Computed values

tin(IV) sulfide (SnS2) (space group R-3m, No. 166), free-standing 2D crystal, 3 monolayers
functional: r²SCAN+rVV10
ionization energy: 7.06 eV
experimental value: SnS2 (P-3m1): ionisation energy = 6.54 eV